r2SCAN gives Nb4Ba5O15 (P-3m1, trigonal) a rms displacement at 298 K (Ba, c) of 0.083 Å, a rms displacement at 298 K (Ba, perpendicular to c) of 0.083 Å, a rms displacement at 298 K (Nb, c) of 0.059 Å, a rms displacement at 298 K (Nb, perpendicular to c) of 0.064 Å, a rms displacement at 298 K (O, c) of 0.089 Å and a rms displacement at 298 K (O, perpendicular to c) of 0.093 Å.
r2SCAN predicts that TiAcAsO2 (Cmcm, orthorhombic) has a rms displacement at 298 K (Ac, a) of 0.062 Å, a rms displacement at 298 K (Ac, b) of 0.064 Å, a rms displacement at 298 K (Ac, c) of 0.067 Å, a rms displacement at 298 K (Ti, a) of 0.130 Å, a rms displacement at 298 K (Ti, b) of 0.060 Å and a rms displacement at 298 K (Ti, c) of 0.087 Å.